## freestanding (11-20)-oriented film of wurtzite GaN (P63mc, 10 cation layers thick), clean surface
r2SCAN+rVV10 results
remark: not checked against measurements
polar displacement in the film's middle as a share of the bulk's (along the bulk's direction): 100 %
polar displacement of the cations relative to the anions in the film's middle (in-plane magnitude): 0.639 Å
polar displacement of the cations relative to the anions in the film's middle (out-of-plane magnitude): 0.000 Å

## tetragonal (P42/nmc) Hf0.5Zr0.5O2 with N on 1.56% of the anion sites and F on 1.56% of the anion sites, relaxed lattice parameters and positions (zero stress), one Hf16Zr16O62NF SQS, no configurational averaging
DFT-LDA results
remark: not checked against measurements
computed band gap (counting any defect levels): 3.76 eV

## gaseous Fe(C4H6)(CO)3⁺, doublet, cation of: (butadiene)tricarbonyliron
r2SCAN-D4//ωB97X-D3(BJ) results
electronic energy of the quartet relative to the doublet: 1.04 eV

## 2H-AlN, point defect Y_Al, charge state 0, 1×10²⁰ defects per cm³
PBEsol (partly with r2SCAN force constants) + T-matrix and Boltzmann transport results
remark: the same calculation in r2SCAN missed its lab check
lattice thermal conductivity at 300 K (perpendicular to c): 123 W/(m K)
lattice thermal conductivity at 300 K (along c): 122 W/(m K)